DFT results

KTiPBr (R3m) | PBEsol | formation energy from the elements: -0.94 eV per atom
Bi4I3Br (Cm) | r²SCAN (remark: doubtful: it includes the strain energy of another functional's geometry) | formation energy from the elements: -0.50 eV per atom
AgSbSeTe (P3m1) | PBE | formation energy from the elements: -0.11 eV per atom
AgTe<sub>3</sub> (Im-3m) | PBEsol | formation energy from the elements: 0.00 eV per atom